RbGeBr3 in Pc was studied in r2SCAN+rVV10, where its theoretical minimum direct energy gap equals 1.87 eV.

Na2KPO4 in I-42m was studied in DFT (r2SCAN), where its theoretical minimum direct energy gap equals 5.28 eV.